Simulation summary

formula; system; method; remark; ΔG of the product complex vs. separated reactants (25 °C) [kJ/mol]
Si–O cleavage reaction of Si(OH)3-OH with HF2⁻ (solvent: water); associative attack at 1 molar etchant, with 3 more water molecules included explicitly; LC-ωPBE-D3(BJ)/SMD//B3LYP-D4; this method missed its lab check; 5.4
aqueous-phase Si–Ge bond scission by OH⁻ in the Si(OSiH3)3-GeH3 model cluster for SiGe under native oxide; associative attack at 1 molar etchant, with 3 more water molecules included explicitly; LC-ωPBE-D3(BJ)/SMD//B3LYP-D4; this method missed its lab check; -108.1
H3PO4-mediated Ti–O bond scission in the TiO2 model cluster TiF3-OTi(OH)3 in water; 3 additional explicit H₂O, etchant at 1 mol L⁻¹, path starting with binding of the new group at the metal center; LC-ωPBE-D3(BJ)/SMD//B3LYP-D4; "this method missed its lab check; includes the metal's uptake of water; the metal may hold too few waters; forms with a further bridge, which can be much lower, were left out"; 2.3
aq. H2O2 oxidation of GeH(SiH3)(OH)-SiH3 (Ge-Si bond, SiGe cluster model); 3 additional explicit water molecules, 1 M etchant, stepwise oxidation; ωB97M-V/SMD//B3LYP-D4; this method missed its lab check; -430.2
aqueous cleavage of the In-O bond of In(OH)2(H2O)-OGa(OH)2(H2O) (a cluster model of an oxide of In, Ga, Zn or Sn, such as IGZO or ITO) by HF2⁻; 3 additional explicit H₂O, etchant at 1 mol L⁻¹, path starting with binding of the new group at the metal center; PBE0-D3(BJ)/SMD//B3LYP-D4; "this method missed its lab check; includes the metal's uptake of water; the metal may hold too few waters; forms with a further bridge, which can be much lower, were left out"; -38.0
HCl-mediated Y–O bond scission in the Y2O3 model cluster YCl2(H2O)-OY(OH)2(H2O) in water; with 3 extra waters treated explicitly, 1 mol L⁻¹ preassembled etchant, metal first coordinates the incoming group; ωB97M-V/SMD//B3LYP-D4; "this method missed its lab check; includes the metal's uptake of water; the metal may hold too few waters; forms with a further bridge, which can be much lower, were left out"; -89.1
reaction Si(OH)3-SiH3 + F⁻ (Si-Si cleavage, aqueous, Si cluster model); associative attack at 1 molar etchant, with 3 more water molecules included explicitly; PBE0-D3(BJ)/SMD//B3LYP-D4; this method missed its lab check; -70.3
the aqueous cleavage of the Si-Si bond of Si(OH)2-Si on an edge of a ten-atom cage cut from silicon and capped with H, as on a (100) face (a cluster model of silicon) by HF2⁻; 3 further explicit waters, etchant at 1 mol/L, associative path; ωB97M-V/C-PCM//B3LYP-D4; this method missed its lab check; -80.3
NH3-assisted SiF3-N(SiH3)2 + H2O reaction (aqueous Si–N cleavage, silicon nitride cluster model); associative attack at 1 molar etchant, with 3 more water molecules included explicitly; ωB97M-V/C-PCM//B3LYP-D4; this method missed its lab check; -61.2
H3PO4-assisted Si(NHSiH3)2(NH2)-NH2 + H2O reaction (aqueous Si–N cleavage, silicon nitride cluster model); associative attack at 1 molar etchant, with 3 more water molecules included explicitly; r2SCAN-D4/SMD//B3LYP-D4; this method missed its lab check; -81.4
W–O bond cleavage in WO2(OH)-OWO2OH (a cluster model of WO3) by H2O2 in aqueous solution with the reagent's O–O bond left intact; 3 additional explicit H₂O, etchant at 1 mol L⁻¹, path starting with binding of the new group at the metal center; ωB97M-V/C-PCM//B3LYP-D4; "this method missed its lab check; includes the metal's uptake of water; the metal may hold too few waters; forms with a further bridge, which can be much lower, were left out"; -4.8
aqueous cleavage of the P-O bond of PO(OH)2-OSi(OH)3 (a cluster model of phosphosilicate glass) by HF with H3O⁺; with 3 extra water molecules treated explicitly, 1 mol L⁻¹ preassembled etchant, via an associative pathway; ωB97M-V/SMD//B3LYP-D4; this method missed its lab check; 3.8
the aqueous cleavage of the Si-F bond of Si(OSiH3)3-F (a cluster model of fluorinated SiO2) by water (helped by F⁻); 3 further explicit waters, etchant at 1 mol/L, associative path; PBE0-D3(BJ)/SMD//B3LYP-D4; this method missed its lab check; 19.3
HCl-mediated In–P bond scission in the InP model cluster In(OH)2(H2O)-PH2 in water; with 3 extra waters treated explicitly, 1 mol L⁻¹ preassembled etchant, metal first coordinates the incoming group; PBE0-D3(BJ)/SMD//B3LYP-D4; "this method missed its lab check; includes the metal's uptake of water; the metal may hold too few waters"; -29.6
H3PO4-mediated Ta–O bond scission in the Ta2O5 model cluster TaO(OH)2-OTaO(OH)2 in water; 3 additional explicit H₂O, etchant at 1 mol L⁻¹, path starting with binding of the new group at the metal center; PBE0-D3(BJ)/SMD//B3LYP-D4; "this method missed its lab check; includes the metal's uptake of water; the metal may hold too few waters; forms with a further bridge, which can be much lower, were left out"; -58.9
HCl-mediated Mo–O bond scission in the MoO3 model cluster MoO2(OH)-OMoO2OH in water; with 3 extra waters treated explicitly, 1 mol L⁻¹ preassembled etchant, metal first coordinates the incoming group; ωB97M-V/SMD//B3LYP-D4; "this method missed its lab check; includes the metal's uptake of water; the metal may hold too few waters; forms with a further bridge, which can be much lower, were left out"; 14.6